Calculated properties

Q: What does r2SCAN give for Nb₆GaGe in No. 200?
A: The 4d orbital population per Nb atom (occupied states) is 4.3, the E_F-referenced center of mass of the occupied Nb 4d partial DOS is -1.90 eV, the 4s orbital population per Ga atom (occupied states) is 1.0, the E_F-referenced center of mass of the occupied Ga 4s partial DOS is -7.11 eV, the 4p orbital population per Ga atom (occupied states) is 2.3 and the E_F-referenced center of mass of the occupied Ga 4p partial DOS is -2.64 eV.

Task: estimate the r2SCAN result for Bi₂WO₆ in No. 36.
Answer: effective mass of electrons 1.50 m_0

Q: What does HSE06 give for Na₂AmAtO₆ in No. 148?
A: The calculated bandgap is 1.41 eV.

Task: estimate the r2SCAN result for CaMnNiP₂ in No. 119.
Answer: mean atoms-in-molecules (AIM) basin volume for Ca 12.5 Å^3, mean atoms-in-molecules (AIM) basin volume for Mn 11.5 Å^3, mean atoms-in-molecules (AIM) basin volume for Ni 12.9 Å^3 and mean atoms-in-molecules (AIM) basin volume for P 19.7 Å^3

Q: What does r2SCAN give for AlVO₄ in No. 82?
A: The C16 is -3.0 GPa.

Task: estimate the r2SCAN result for Ba₃Ca(CN₂)N₂ in No. 62.
Answer: calculated bandgap 1.61 eV

Q: What does r2SCAN+U give for CsPbCrF₆ in No. 74?
A: The Cr spin moment magnitude (with SOC) is 2.39 μB.

Q: What does r2SCAN give for HfTaCu2Ge4 in P4mm?
A: The interband contribution to ε_2 at 0.5 eV is 20, the interband contribution to ε_2 at 0.75 eV is 26, the interband contribution to ε_2 at 1 eV is 33, the interband contribution to ε_2 at 1.25 eV is 37, the interband contribution to ε_2 at 1.5 eV is 37 and the interband contribution to ε_2 at 2 eV is 28.

Task: estimate the r2SCAN result for Mg7(HAsO4)4(AsO4)2 in P-1.
Answer: energy spacing of the two uppermost valence bands 0.08 eV

Task: estimate the r2SCAN result for CaYNi₂Si₄ in No. 38.
Answer: real permittivity ε′ at 633 nm 4.1 and imaginary relative permittivity (2nk) at 633 nm 13

Task: estimate the r2SCAN result for Ag₂BiPuSe₄ in No. 10.
Answer: nearest-neighbour Ag–Se distance 2.87 Å, nearest-neighbour Pu–Se distance 2.94 Å and nearest-neighbour Bi–Se distance 2.95 Å

Q: What does r2SCAN give for RhPt₃B in No. 71?
A: The unscreened Drude plasma energy is 5.25 eV, the lowest bare plasma energy over all polarisations is 4.99 eV, the lowest plasmon energy ħω_pl is 23.87 eV, the quasi-static Q_LSPR (−ε_1/ε_2) at 633 nm is 0.73, the solar absorptance at zero transmittance is 29 % and the daylight transmission at 10 nm thickness is 29 %.